When a (221)-oriented surface of Ba4GdCu3O9 (Pm-3n) is calculated with r²SCAN, the γ_surf is 1.1 J/m².
We ran HSE on mullite-type Bi2Al4O9 and found that its calculated direct band gap is 4.10 eV and its bandgap calculated with spin–orbit coupling (SOC) is 3.92 eV.